Computed values

With revTPSS, we obtain for Pb2SSe in R-3m (remark: doubtful: it includes the strain energy of another functional's geometry) an energy of formation of -0.55 eV per atom.

With BEEF-vdW, we obtain for Pb3Zn3S4Te2 in P3m1 an energy of formation of -0.48 eV per atom.

With GGA-PBEsol, we obtain for Hg$_{4}$P$_{6}$N$_{12}$S in #217 an energy of formation of -0.29 eV per atom.

Calculations on Cd$_{2}$Hg$_{2}$SSe$_{2}$Te in #38 with optB86b-vdW (remark: doubtful: it includes the strain energy of another functional's geometry) yield an energy of formation of -0.31 eV per atom.

With GGA-PBEsol, we obtain for ScZrP$_{2}$ in #74 an energy of formation of -1.53 eV per atom.

With LDA, we obtain for Co$_{7}$Sn in #225 (remark: doubtful: it includes the strain energy of another functional's geometry) an energy of formation of 0.19 eV per atom.

Calculations on SnSTe in R-3m with rev-vdW-DF2 yield an energy of formation of -0.23 eV per atom.

Calculations on AgPd$_{2}$Zn in #123 (initial structure: P4/mmm) with PET-MAD-S 1.6 (machine-learned potential) yield an energy of formation of -0.38 eV per atom.

Calculations on La$_{2}$Co$_{2}$Ge in #166 with MACE-MPA-0 (machine-learned potential) yield an energy of formation of -0.34 eV per atom.

With AM05, we obtain for Mg$_{3}$LuAl$_{2}$N$_{3}$O$_{3}$ in #12 (remark: doubtful: it includes the strain energy of another functional's geometry) an energy of formation of -2.02 eV per atom.

Calculations on MnIn$_{2}$AlO$_{6}$ in #146 with AM05 (remark: doubtful: it includes the strain energy of another functional's geometry) yield an energy of formation of -1.86 eV per atom.

Calculations on FeCo$_{4}$Pd in #191 with mBEEF (remark: doubtful: it includes the strain energy of another functional's geometry) yield an energy of formation of -0.04 eV per atom.

Calculations on Pb$_{2}$HgSe$_{3}$ in #71 with SCAN (remark: doubtful: it includes the strain energy of another functional's geometry) yield an energy of formation of -0.37 eV per atom.

With MS0, we obtain for PbCdSn$_{2}$Se$_{4}$ in #74 (remark: doubtful: it includes the strain energy of another functional's geometry) an energy of formation of -0.40 eV per atom.

Calculations on Ru2Si3 in P-3m1 with HSE06 (remark: doubtful: it includes the strain energy of another functional's geometry) yield an energy of formation of -0.49 eV per atom.

Calculations on InPS$_{3}$ in #71 with LDA (remark: doubtful: it relaxed to a cell whose proportions differ from the given one's by over 8%) yield an energy of formation of -0.33 eV per atom.

With LDA, we obtain for Co$_{6}$PdNi in #25 (remark: doubtful: it includes the strain energy of another functional's geometry) an energy of formation of 0.08 eV per atom.

With LDA, we obtain for Mg$_{3}$SiS$_{2}$F$_{6}$ in #164 (remark: doubtful: it includes the strain energy of another functional's geometry) an energy of formation of -2.71 eV per atom.

With PET-OMat-S (machine-learned potential), we obtain for RuPt$_{3}$Ni$_{4}$Ge$_{4}$ in #156 (remark: doubtful: it relaxed to a cell whose proportions differ from the given one's by over 8%) an energy of formation of -0.21 eV per atom.

Calculations on Mg$_{2}$TaO$_{3}$ in #164 with LDA yield an energy of formation of -2.69 eV per atom.

With GGA-PBEsol, we obtain for PbCdS$_{2}$ in #122 an energy of formation of -0.43 eV per atom.

With r2SCAN+rVV10, we obtain for Mg$_{2}$Ga in #189 (remark: doubtful: it includes the strain energy of another functional's geometry) an energy of formation of -0.15 eV per atom. Experiment gives Mg2Ga (P-62c) a formation enthalpy of -35.1 kJ/mol (referred to solid Mg and solid Ga).

Calculations on Tl$_{2}$Ni$_{3}$Se$_{4}$ in #69 with HSE06 (remark: doubtful: it includes the strain energy of another functional's geometry) yield an energy of formation of -0.48 eV per atom.

Calculations on AgAlS$_{2}$ in #156 with HSE06 yield an energy of formation of -0.83 eV per atom.

With r²SCAN, we obtain for ZrTiFe$_{2}$Ir$_{2}$Ga$_{2}$ in #23 an energy of formation of -0.47 eV per atom.

Calculations on Fe$_{3}$GeTe$_{2}$ in #194 with rVV10 yield an energy of formation of -0.05 eV per atom.

With GGA-PBEsol, we obtain for AgAuGa$_{8}$ in #21 an energy of formation of -0.04 eV per atom.

Calculations on CaIn$_{2}$ in #166 with AM05 (remark: doubtful: it includes the strain energy of another functional's geometry) yield an energy of formation of -0.22 eV per atom.

With HSE06, we obtain for ZrTa$_{2}$Al$_{4}$ in #139 (remark: doubtful: it includes the strain energy of another functional's geometry) an energy of formation of -0.45 eV per atom.

Calculations on NbPt$_{3}$Se$_{6}$Te$_{2}$ in #156 with rev-vdW-DF2 yield an energy of formation of -0.43 eV per atom.

Calculations on HfMnC in P-62m with rSCAN (remark: doubtful: it includes the strain energy of another functional's geometry) yield an energy of formation of -0.33 eV per atom.

Calculations on Sr2AuO2I in R-3m with GGA-PBEsol (remark: doubtful: two programs disagree under PBEsol) yield an energy of formation of -1.99 eV per atom.